crystal & system & method & remark & reaction energy of the ligand's uptake [eV] \\
\hline
five-coordinate site of α-AlF3(01-12) & reaction Al* + F* + SiH4(g) → AlH* + SiH3F(g) at a top Al atom (originally bonded to 5 F), cell area 1.92 nm² & r2SCAN+rVV10 & not checked against measurements; a state may be metastable & 1.23 \\
chlorinated m-HfO2(-111) with 9.2 Cl/nm² & reaction Hf(hfac)3* + Cl* + Hhfac(g) → Hf(hfac)4* + HCl(g) at a top Hf atom (originally bonded to 4 O and 3 Cl), cell area 1.31 nm² & ωB97M-V//r2SCAN+rVV10 & not checked against measurements; a state may be metastable; crowded by its periodic images; includes the strain of a crowded layer; may include a rearrangement of the surface & -0.20 \\
amorphous Al2O3 with 7.2 F/nm² & reaction Al* + F* + Hhfac(g) → Al(hfac)* + HF(g) at a top Al atom (originally bonded to 2 O and 2 F), cell area 1.11 nm² & rev-vdW-DF2//r2SCAN+rVV10 & not checked against measurements; one patch of a glass that a learned potential made; the surface is metastable, as it has a lower form & -0.45 \\
a-HfOF2 & reaction Hf(CH3)3* + F* + CH4(g) → Hf(CH3)4* + HF(g) at a top Hf atom (originally bonded to 6 F), cell area 1.39 nm² & r2SCAN+rVV10 & not checked against measurements; one site of one small amorphous model & 2.61 \\
LaF3 (0001) & reaction La(CH3)* + F* + Al(CH3)3(g) → La(CH3)2* + AlF(CH3)2(g) at a top La atom (originally bonded to 9 F), cell area 1.33 nm² & ωB97M-V//r2SCAN+rVV10 & not checked against measurements & 0.88 \\
MgCl2 (10-14) & reaction Mg* + NMe3(g) → Mg(NMe3)* at a top Mg atom (originally bonded to 5 Cl), cell area 1.56 nm² & HSE06-D3(BJ)//r2SCAN+rVV10 & not checked against measurements & -1.12 \\
fluorinated monoclinic ZrO2(-111), with 18.0 F per nm² & reaction ZrCl2* + F* + HCl(g) → ZrCl3* + HF(g) at a top Zr atom (originally bonded to already come out onto the surface, 6.4 Å from its site, and has 6 F), in a rebuilt form of the surface, 1.33 nm² cell & RPBE//r2SCAN+rVV10 & not checked against measurements; the surface has many rebuilt forms, and lower ones may exist; the surface is metastable, as it has a lower form & 0.37 \\
ZnF2 (110) & reaction Zn(Me2amd)* + F* + H(Me2amd)(g) → Zn(Me2amd)2* + HF(g) (Me2amd = N,N'-dimethylacetamidinate) at a top Zn atom (originally bonded to 5 F), cell area 1.65 nm² & RPBE//r2SCAN+rVV10 & not checked against measurements; a state may be metastable & 1.41 \\
clean h-La2O3(0001) & reaction La(acac)* + Hacac(g) → La(acac)2* + H* (on O) at a top La atom (originally bonded to 6 O), cell area 1.20 nm² & rev-vdW-DF2//r2SCAN+rVV10 & not checked against measurements; crowded by its periodic images & -1.81 \\
GaN(0001), with three F for every four top Ga atoms & reaction Ga(CH3)* + F* + Al(CH3)3(g) → Ga(CH3)2* + AlF(CH3)2(g) at a top Ga atom (originally bonded to 3 N and 3 F), cell area 1.40 nm² & ωB97M-V//r2SCAN+rVV10 & not checked against measurements; a state may be metastable; the polar slab has an unscreened field & 1.35 \\
HfF4(100) & reaction Hf* + TMEDA(g) → Hf(TMEDA)* (TMEDA = tetramethylethylenediamine) at a top Hf atom (originally bonded to 6 F), 1.52 nm² cell & RPBE//r2SCAN+rVV10 & not checked against measurements & 0.87 \\
beta-ZrF4 (-111) & reaction Zr(CH3)2* + F* + CH4(g) → Zr(CH3)3* + HF(g) at a top Zr atom (originally bonded to 6 F), cell area 1.80 nm² & RPBE//r2SCAN+rVV10 & not checked against measurements & 2.87 \\
clean (010)-oriented β-Ga2O3 slab & reaction Ga(hfac)2* + Hhfac(g) → Ga(hfac)3* + H* (on O) at a top Ga atom (originally bonded to 3 O), cell area 1.37 nm² & r2SCAN+rVV10 & not checked against measurements; a state may be metastable; crowded by its periodic images; the surface is metastable, as it has a lower form & -2.40 \\
InF3(01-12) & reaction In* + pyridine(g) → In(py)* (py = pyridine) at a top In atom (originally bonded to 6 F), 1.17 nm² cell & r2SCAN+rVV10 & not checked against measurements & -1.24 \\
MgF2 (110) & reaction Mg(CO)* + CO(g) → Mg(CO)2* at a top Mg atom (originally bonded to 5 F), cell area 1.58 nm² & r2SCAN+rVV10 & not checked against measurements; a state may be metastable & 1.62 \\
(0001) surface of β-Si3N4 covered with 6.0 F/nm² and 6.0 NH/nm² & reaction Si* + F* + HNMe2(g) → Si(NMe2)* + HF(g) at a top Si atom (originally bonded to 3 N and 1 F), cell area 1.50 nm² & RPBE//r2SCAN+rVV10 & not checked against measurements & 1.52 \\
bare wurtzite ZnO(10-10) & reaction ZnCl2* + DME(g) → ZnCl2(DME)* (DME = 1,2-dimethoxyethane) at a top Zn atom (originally bonded to 3 O), 1.34 nm² cell & ωB97M-V//r2SCAN+rVV10 & not checked against measurements; a state may be metastable & -1.43 \\
NiCl2 (10-14) & reaction Ni* + Cl* + HBr(g) → NiBr* + HCl(g) at a top Ni atom (originally bonded to 5 Cl), cell area 1.44 nm² & rev-vdW-DF2//r2SCAN+rVV10 & not checked against measurements & -0.17 \\
CuCl2 (001) & reaction Cu* + NMe3(g) → Cu(NMe3)* at a top Cu atom (originally bonded to 4 Cl), cell area 1.67 nm² & RPBE//r2SCAN+rVV10 & not checked against measurements; a lower magnetic state may exist; a state may be metastable; its electronic state is in doubt & 0.35 \\
CoCl2(10-14) & reaction Co(Me2amd)* + Cl* + H(Me2amd)(g) → Co(Me2amd)2* + HCl(g) (Me2amd = N,N'-dimethylacetamidinate) at a top Co atom (originally bonded to 5 Cl), 1.49 nm² cell & HSE06-D3(BJ)//r2SCAN+rVV10 & not checked against measurements; another spin state is close in energy & 0.54 \\
HfF4(100) & reaction Hf(OCH3)* + F* + CH3OH(g) → Hf(OCH3)2* + HF(g) at a top Hf atom (originally bonded to 6 F), 1.52 nm² cell & r2SCAN+rVV10 & not checked against measurements; a state may be metastable & 0.24 \\
GaF3(01-12) with an extra GaF3 formula unit & reaction GaCl2* + F* + HCl(g) → GaCl3* + HF(g) at the added Ga atom (originally bonded to 6 F), cell area 2.01 nm² & ωB97M-V//r2SCAN+rVV10 & not checked against measurements & -0.04 \\
(100) crystal face of the δ form of ZnCl2 & reaction Zn(N2H4)* + N2H4(g) → Zn(N2H4)2* at a top Zn atom (originally bonded to 4 Cl), cell area 1.82 nm² & HSE06-D3(BJ)//r2SCAN+rVV10 & not checked against measurements & -1.28 \\
bare bixbyite In2O3(111) & reaction In(acac)* + Hacac(g) → In(acac)2* + H* (on O) at a top In atom (originally bonded to 5 O), 1.78 nm² cell & ωB97M-V//r2SCAN+rVV10 & not checked against measurements; a state may be metastable & -1.26 \\